Q: What does BEEF-vdW give for Ta<sub>2</sub>WMoCo<sub>8</sub> (P3m1, no. 156) (remark: doubtful)?
A: The E<sub>form</sub> is -0.07 eV per atom.

Q: What does r²SCAN give for Ba<sub>3</sub>In<sub>2</sub>O<sub>5</sub>Se (P4/mmm, no. 123)?
A: The E<sub>form</sub> is -2.37 eV per atom.